Computed values

[vdW-DF-cx] B2 MgAu (space group Pm-3m), -1.6% uniaxial strain along [001]: density of states within about 0.2 eV of the Fermi level = 0.274 states/eV per atom, mean Fermi velocity = 13.08 10⁵ m/s, Drude plasma energy (mean over directions) = 8.813 eV, Drude plasma energy (in the basal plane) = 8.832 eV, Drude plasma energy (along c) = 8.775 eV, resistivity times mean free path, ρλ (mean over directions) = 8.748 10⁻¹⁶ Ω m²